- CrHf2CN2 (P3m1), neutral C-on-N antisite defect (next to 6 Hf), 24-atom supercell, referenced to the pure elements: MACE-MPA-0 (machine-learned potential) E_f 1.42 eV
- GeSi2O6 (C2), neutral Ge vacancy, 36-atom supercell, referenced to the pure elements: MACE-MPA-0+D3(BJ) (machine-learned potential) E_f 12.64 eV
- tantalum molybdenum carbide TaMoC2 (P-6m2), neutral interstitial H, 36-atom supercell, referenced to the pure elements: r2SCAN E_f -0.26 eV
- Ba3GeO5 (I4/mcm), neutral O vacancy (next to 1 Ge), 36-atom supercell, referenced to the pure elements: MACE-MPA-0 (machine-learned potential) E_f 4.15 eV
- wurtzite MgO (P6_3mc), neutral Mg self-interstitial, 36-atom supercell, Mg-rich conditions: revTPSS (remark: doubtful: it includes the strain energy of another functional's geometry) E_f 4.77 eV
- Pt3Ga7 intermetallic (Im-3m), neutral Pt self-interstitial, 40-atom supercell, Pt-rich conditions: r2SCAN E_f 0.84 eV
- Ge9Si7 (Pm), neutral Ge vacancy (site 8 of 9), 32-atom cell, Ge-rich: MACE-MPA-0 (machine-learned potential) E_f 2.06 eV
- Gd2O3 (Ia-3), neutral Li interstitial, 40-atom cell, Gd-rich: r2SCAN (remark: doubtful: it includes the strain energy of another functional's geometry) E_f 1.28 eV